Task: estimate the r2SCAN result for a (010)-oriented surface of Ca3Zn2Si4 in C2/m (8.2 Å film).
Answer: WF 3.53 eV

Q: What does r2SCAN+SOC give for a (110)-oriented surface of MgZrZn2 in P4/mmm (6.5 Å film)?
A: The WF is 3.80 eV.

Q: What does PBEsol give for a (110)-oriented surface of L10 CoNi (10.3 Å film)?
A: The WF is 4.89 eV.

Q: What does vdW-DF3-opt1 give for a (110)-oriented surface of PdAu2Sn4 in C2/m (11.7 Å film)?
A: The WF is 4.48 eV.

Q: What does r2SCAN give for a (010)-oriented surface of Pd5Ag in Cmmm (17.6 Å film)?
A: The WF is 5.10 eV.

Task: estimate the r2SCAN result for a (10-10)-oriented surface of MnGe in P6/mmm (11.6 Å film).
Answer: WF 4.47 eV

Q: What does PBEsol give for a thin (101)-oriented layer of NbIr (about 9 Å thick, with V for the outermost Nb)?
A: The WF is 4.73 eV.

Q: What does HSE06 give for a (010)-oriented surface of Cu2Ni3Sn2 in Cm (3.9 Å film)?
A: The WF is 4.45 eV.

Task: estimate the optB88-vdW result for the (0001) surface of Pd3Se2 in R32 (7.8 Å film).
Answer: WF 5.28 eV

Q: What does EV93 give for a (11-20)-oriented surface of GdAl2Si2 in P-3m1 (6.3 Å film)?
A: The WF is 3.60 eV.

Q: What does HSE06 give for the (110) surface of TiNb2Ru3 in P4/mmm (6.4 Å film)?
A: The WF is 4.57 eV.

Task: estimate the LDA result for the (010) surface of TiWNi2Si2 in P21/m (5.4 Å film).
Answer: WF 4.99 eV

Task: estimate the HISS+SOC result for a (100)-oriented surface of HfCuGe2 in P4/nmm (7.5 Å film).
Answer: WF 4.49 eV

Task: estimate the AM05 result for a (10-10)-oriented surface of BaLa2Se3 in P-3m1 (15.0 Å film).
Answer: WF 2.25 eV

Task: estimate the WC result for the (100) surface of TiCo3 in I4/mmm (3.6 Å film) (remark: doubtful).
Answer: WF 3.27 eV

Task: estimate the PBEsol result for a (101)-oriented surface of CaCu8As4 in I4/m (10.7 Å film).
Answer: WF 4.80 eV